alpha-quartz GeO2 (P3121), S on O's site, charge +1, spin 1/2, about C1 symmetry, nucleus: Ge with 3 O at 1.72 Å and 1 S at 2.26 Å, 2.26 Å from the atom with the most spin, mean of 2 alike by DFT-HSE06 (remark: a lower, rearranged state exists; the isotropic part lacks core polarization) => smallest-magnitude principal value of the ⁷³Ge hyperfine tensor 8.67 MHz, germanium-73 hyperfine tensor eigenvalue with the middle absolute value 8.83 MHz, ⁷³Ge principal hyperfine coupling constant (largest in magnitude) 10.3 MHz